DFT results

[r²SCAN+U] Ti13Mg5O30 [Cm]: μ0M = 0.042 T